First-principles data

r2SCAN gives an O atom (bonded to 2 In, 1 Ga and 1 Zn; 3.34 Å from the defect) at interstitial H (charge -1; as H on metal; nearest metals Ga at 1.6 Å, Zn at 1.7 Å, In at 2.9 Å, Zn at 3.0 Å and Zn at 3.5 Å) in InGaZnO4 in the amorphous state (remark: not checked against measurements; a learned potential made the glass; usually not the lowest form at this charge; includes a lasting rearrangement of the glass; without the cell's charged background, about 0.2 eV higher per unit of positive charge; with the core hole its sign may differ) an initial-state O 1s binding-energy shift (relative to its element's mean in the defect-free film) of -0.02 eV and an initial-state O 1s binding-energy shift (relative to the same atom without the defect) of 0.01 eV.